{"formula": "Tl3TeO3F3", "sg": "R3", "case": "Cd substituting for Tl (next to 3 F and 3 O), 1 in 9", "xc": "DFT (PBEsol)", "calculated energy gap between occupied and unoccupied states [eV]": 0.238}
{"formula": "RuGa", "sg": "P4/mmm, No. 123", "case": "neutral Ru on the Ga site, under -1.5% of biaxial strain in the (001) plane, 32-atom cell, Ga-rich", "xc": "PET-MAD-S 1.6 (machine-learned potential)", "formation energy [eV]": 2.38}
{"formula": "NiSe (110) surface", "sg": "P4_2/mnm, No. 136", "case": "9.1 Å film", "xc": "HSE06 hybrid DFT", "remark": "doubtful: it includes the strain energy of another functional's geometry", "surface energy γ [J/m^2]": 1.08}
{"formula": "Nb3Se5", "sg": "P1, No. 1", "case": "Se-site S (site 4 of 10), 1 in 30", "xc": "HSE06 hybrid DFT", "remark": "doubtful: it includes the strain energy of another functional's geometry", "ΔE_sub [eV]": -0.27}
{"formula": "KTi3O6", "sg": "P2_1/m, No. 11", "xc": "r2SCAN meta-GGA", "formation energy per atom [eV atom⁻¹]": -3.09}
{"formula": "Mn6Fe6CoNi2", "sg": "Cm, No. 8", "xc": "MACE-MPA-0 (machine-learned potential)", "formation energy per atom [eV atom⁻¹]": 0.07}
{"formula": "HfMoGe (100) surface", "sg": "Pnma, No. 62", "case": "13.9 Å film", "xc": "HSE06 hybrid DFT", "remark": "doubtful: it includes the strain energy of another functional's geometry", "surface energy γ [J/m^2]": 2.95}
{"formula": "MgAl2GeN4", "sg": "I-42m, No. 121", "xc": "PET-OMat-S (machine-learned potential)", "formation energy per atom [eV atom⁻¹]": -1.01}
{"formula": "Nb5Sn (100) surface", "sg": "Cmmm, No. 65", "case": "4.6 Å film", "xc": "HSE06 hybrid DFT", "calculated electronic band gap [eV]": 0.00}
{"formula": "In2B25P27", "sg": "I-4m2", "case": "middle pair", "xc": "vdW-DF3-opt2", "remark": "doubtful: it includes the strain energy of another functional's geometry", "pair binding energy (negative = bound) [eV]": -0.773}
{"formula": "Pd4AgSn", "sg": "C2/m, No. 12", "xc": "DFT (PBEsol)", "formation energy per atom [eV atom⁻¹]": -0.33}
{"formula": "SrPtPd2As", "sg": "C2/m", "case": "Ba substituting for Sr, 1 in 6", "xc": "r²SCAN+SOC", "density of states N(E) averaged over approximately EF ± 0.4 eV [states/eV per atom]": 0.450}
{"formula": "CuZnOS (11-20) surface", "sg": "P3m1, No. 156", "case": "10.0 Å film", "xc": "r2SCAN meta-GGA", "remark": "doubtful: it includes the strain energy of another functional's geometry", "surface energy γ [J/m^2]": 0.57}
{"formula": "BaCo2B2", "sg": "I4/mmm", "xc": "DFT (PBEsol)", "frequency of the lowest Γ-point optical mode (negative values denote imaginary frequencies) [cm^-1]": 97.37}
{"formula": "Zr3US4Se4", "sg": "Pm, No. 6", "xc": "HSE06 hybrid DFT", "remark": "doubtful: it includes the strain energy of another functional's geometry", "ΔE_mix vs. Pnma USSe and Pnma ZrSSe [meV/atom]": 21.35}
{"formula": "Pt7ZnSi2", "sg": "I4/mmm, No. 139", "xc": "DFT (PBEsol)", "V/N [Å3/atom]": 15.0}
{"formula": "TaIrSi", "sg": "Pnma, No. 62", "case": "Ta-site Nb, 1 in 8", "xc": "r2SCAN meta-GGA", "ΔE_sub [eV]": -0.19}
{"formula": "CaCoNiGe2", "sg": "I-4m2, No. 119", "xc": "PET-OMat-S (machine-learned potential)", "shear modulus (VRH average) [GPa]": 38.04, "Hill-averaged Young's modulus [GPa]": 99.49, "elastic tensor component C11 [GPa]": 137.9, "elastic tensor component C12 [GPa]": 35.80, "elastic tensor component C13 [GPa]": 76.15, "elastic tensor component C33 [GPa]": 134.6}
{"formula": "CdSnO3", "sg": "P2_1/m, No. 11", "xc": "MACE-MPA-0 (machine-learned potential)", "bulk modulus B0 [GPa]": 96, "observed": "CdSnO3 (phase not stated): bulk modulus = 185 GPa"}
{"formula": "BaPd2GeAs", "sg": "I4/mmm, No. 139", "case": "neutral Ge on the As site, 30-atom cell, from the pure elements", "xc": "HSE06 hybrid DFT", "remark": "doubtful: it includes the strain energy of another functional's geometry", "formation energy [eV]": 0.57}
{"formula": "PtSSe", "sg": "R-3m", "case": "Rh substituting for Pt, 1 in 8", "xc": "SOGGA11", "remark": "doubtful: it includes the strain energy of another functional's geometry", "ΔE_sub [eV]": -0.22}
{"formula": "Gd2CuS2Te2O14", "sg": "P-1, No. 2", "case": "neutral O vacancy (site 7 of 7), 42-atom cell, from the pure elements", "xc": "MACE-MPA-0+D3(BJ) (machine-learned potential)", "formation energy [eV]": 3.13}
{"formula": "ScBiSb2Te6", "sg": "R3m, No. 160", "case": "Bi-site Zn, 1 in 4", "xc": "r²SCAN+D3(BJ)", "calculated maximum gap around the Fermi energy [eV]": 0.663, "calculated energy gap between occupied and unoccupied states [eV]": 0.000}
{"formula": "CsNaPo", "sg": "P4/nmm, No. 129", "xc": "HSEsol", "electron effective mass m* [mₑ]": 0.19}